Simulation summary

Q: What does one-shot HSE06 on r²SCAN+rVV10 orbitals and geometries give for a free-standing (111) slab of polar orthorhombic (Pca21) HfO₂ with 6 cation layers (polar axis c, with 1 × (OH⁻ added on the positive face and H⁺ added on the negative face), doped with 1 Ti for Hf per 45 Å² cell, dopants in the outermost cation layer at the polarization's negative face) (remark: not checked against measurements)?
A: The dopant formation energy with rutile TiO₂ as source and monoclinic HfO₂ as sink is 0.177 eV per Ti.

Task: estimate the LDA on r²SCAN+rVV10 geometries result for a free-standing Hf₀.₅Zr₀.₅O₂ slab (parent phase: monoclinic P21/c, orientation: (111), cation layers: 6) (Hf and Zr in alternate planes, bare, doped with 1 Ti for Hf per 49 Å² cell, dopants in the second cation layer) (remark: not checked against measurements).
Answer: dopant formation energy with rutile TiO₂ as source and monoclinic HfO₂ as sink 0.118 eV per Ti and doping-induced change in the vacuum level difference (dopant-side surface minus opposite surface) 0.12 eV

Task: estimate the r²SCAN on r²SCAN+rVV10 geometries result for a slab model of the tetragonal ZrO₂ (101) surface (P42/nmc, free-standing, 6 cation layers) (indexed on a 3.6 × 3.6 × 5.2 Å cell, with 2 H2O taken up on each face, doped with 1 Ti for Zr per 45 Å² cell, dopants in the outermost cation layer) (remark: not checked against measurements).
Answer: dopant formation energy with rutile TiO₂ as source and monoclinic ZrO₂ as sink -0.140 eV per Ti